[rev-vdW-DF2] cyclo[C(CH2)CHCHCHCH]* → cyclo[C(CH)CHCHCHCH]* + H* on Rh(111) (remark: not checked against measurements): reaction energy (each species adsorbed separately) = 0.47 eV
[RPBE//r2SCAN+rVV10] clean (0001) surface of ruthenium, reaction TiI4 → TiI3* + I*, 1.01 nm² periodic slab model (remark: not checked against measurements; other bonds change too): reaction energy (from the separated reactants to the adsorbed products) = -3.09 eV
[r2SCAN+rVV10//rev-vdW-DF2] fragmentation of adsorbed CH2CN(CH2)CH2 into CH2CNCH2 and CH2 adspecies on Si-terminated NiSi2(111) (remark: not checked against measurements): reaction energy (each species adsorbed separately) = 0.60 eV
[rev-vdW-DF2//r2SCAN+rVV10] clean (111) surface of platinum, reaction MoCl5 → MoCl4* + Cl* at a full inhibitor layer of (dimethylamino)trimethylsilane (bound by SiMe3(NMe2) → SiC5H14N* + ½ H2; 1.8 per nm²), less one molecule per cell,, 1.67 nm² periodic slab model (remark: not checked against measurements): reaction energy (from the separated reactants to the adsorbed products) = -2.98 eV
[optB88-vdW//r2SCAN+rVV10] a-HfO2 slab with 6.7 surface OH per nm², reaction [C4H9S]* + HfCp2Me2 → Me* + [C4H9S]Hf(C5H5)2Me (HfCp2Me2 = bis(cyclopentadienyl)dimethylhafnium) at a full inhibitor layer of butanethiol (bound by BuSH + OH* → C4H9S* + H2O; 3.3 per nm²), 1.19 nm² periodic slab model (remark: not checked against measurements; one patch of a glass that a learned potential made): reaction energy (from the separated reactants to the adsorbed products) = 0.09 eV
[RPBE//r2SCAN+rVV10] F-terminated Si(100)-(2×1), one F per dimer atom, etch step F(g) → F (on its neighbour Si), with the surface's Si-Si parted (the first reaction of F• near the Si-Si back bond of (*Si)2SiF2; once the site has reacted with 1 F2), in-plane supercell area: 1.18 nm2 (remark: not checked against measurements): reaction energy (from the separated reactants to the product) = -2.83 eV
[optB88-vdW//rev-vdW-DF2] *CH2NH → *CH2N + *H on NbSi2(10-12) (Si-terminated) (remark: not checked against measurements; the surface itself rearranges): reaction energy (each species adsorbed separately) = -0.46 eV
[RPBE//rev-vdW-DF2] the reaction MoOI2* → MoI2* + O* on Si-terminated Mo3Si(110) (remark: this method puts whole depositions too far uphill): reaction energy (each species adsorbed separately) = 0.15 eV
[RPBE//r2SCAN+rVV10] amorphous SiO2 with an areal OH density of 4.1 groups/nm², reaction O-H* + SiMe2(NMe2)2 → O-SiMe2(NMe2)* + HNMe2 (first ligand exchange), 1.45 nm² simulation cell (remark: not checked against measurements; one patch of a glass that a learned potential made; other bonds change too): reaction energy (from the separated reactants to the separated products) = -0.36 eV, reaction energy (from the separated reactants to the adsorbed products, before desorption) = 0.09 eV, desorption energy of the gaseous product = -0.44 eV
[optB88-vdW//rev-vdW-DF2] fragmentation of adsorbed SiH2CH3 into CH3 and SiH2 adspecies on Si-terminated TaSi2(10-12) (remark: not checked against measurements): reaction energy (each species adsorbed separately) = 0.00 eV
[optB88-vdW//rev-vdW-DF2] the reaction MoOI3* → MoOI2* + I* on Si-terminated hexagonal MoSi2(10-11) (remark: this method puts whole depositions too far uphill; the surface itself rearranges): reaction energy (each species adsorbed separately) = -0.87 eV
[r2SCAN+rVV10//rev-vdW-DF2] N(CH3)2_ads + H2O_ads → HN(CH3)2_ads + OH_ads over W(110) (remark: not checked against measurements): reaction energy (each species adsorbed separately) = -0.66 eV